Simulation summary

Compound  Case  Functional  Remark  Quadrupole coupling C_Q of ¹⁷O [MHz]
underdense amorphous InGaZnO4 of density 4.75 g/cm³  O atom (bonded to 2 Ga and 1 Zn at 1.84 to 2.04 Å), quenched sample no. 2, free of defects  r²SCAN with semicore states  such values missed their lab check; a learned potential made the glass  5.42